Simulation summary

Formula	Space group	Method	Calculated E_gap [eV]
AsGeKSe₃	P2₁/m	HSE06 hybrid DFT	1.1
Bi₂SbSe₃Y₆	C2/m	r²SCAN+rVV10	0.0
C₁₄H₁₁ClN₂OS	P-1	HSE06 hybrid DFT	3.2
CdCeFrTe₃	Cmcm	r²SCAN+rVV10	1.1
LaNiZn	C2/m	r2SCAN meta-GGA	0.0
CoKO₄Sn	P2/m	HSE06 hybrid DFT	4.2
BiCe₃Cl₄O₄	Pmm2	HSE06 hybrid DFT	3.2
AgIn4AlTe8	P-42m	HSE06 hybrid DFT	1.2
Mo₆Te₆Zn	C2	r²SCAN+rVV10	0.0
Ba3Fe2PtO9	P63mc	HSE06 hybrid DFT	0.9
Ba5Ru2O9Br2	P63/mmc	HSE06 hybrid DFT	2.8
Br₆RhSb	C2	r²SCAN+rVV10	1.0